DFT results

formula  space group  system  method  remark  result
ZrHf$_2$S$_5$Te  P3m1, No. 156  +0.8% isotropic strain within the (0001) plane  PBE+D3(BJ)  -  volume per atom 22.9 Å³/atom
FePd  R-3m  spins ferromagnetic  DFT (r2SCAN)  doubtful: it includes the strain energy of another functional's geometry  formation energy per atom -0.02 eV per atom